Calculated properties

reaction Rh(acac)(CO)2* → Rh(CH3C(O)CHC(CH2)O)(CO)2* + H* on Rh(111) precovered with 5.1 H per nm², 1.57 nm² cell, acac: acetylacetonate / rev-vdW-DF2 (remark: this method missed its lab check on clean surfaces' barriers) / activation barrier relative to the adsorbed reactant 0.35 eV / transition-state energy relative to the gas-phase reactant -2.82 eV / change in apparent activation energy relative to the clean surface, both measured from the gas phase 0.11 eV
Ru(CH2CHCHCH2)(CO)3* fragmentation step giving Ru(CO)3* + CH2CHCHCH2* on an Ru(0001) slab / r2SCAN+rVV10//rev-vdW-DF2 (remark: the same calculation in rev-vdW-DF2 missed its lab check) / activation barrier relative to the adsorbed reactant 0.38 eV / transition-state energy relative to the gas-phase reactant -4.51 eV
elementary step CCHC(C)O* + * → CCC(C)O* + H* on Mo(110) / rev-vdW-DF2 (remark: this method missed its lab check) / activation barrier relative to the adsorbed reactant 1.00 eV
reaction Ir(EtCp)(cod)* → Ir(cyclo[CCH2CH2CHCHCH2CH2CH])(EtCp)* + H* on Ir(111) precovered with 3.7 NH per nm², 1.61 nm² cell, cod: 1,5-cyclooctadiene / optB88-vdW//rev-vdW-DF2 (remark: the same calculation in rev-vdW-DF2 missed its lab check on clean surfaces' barriers; the search may have missed a lower arrangement of the layer) / activation barrier relative to the adsorbed reactant 0.76 eV
CCN(ads) → C2(ads) + N(ads) on Si-terminated tetragonal MoSi2(112) / rev-vdW-DF2 (remark: this method missed its lab check; a much lower path may exist) / activation barrier relative to the adsorbed reactant 1.72 eV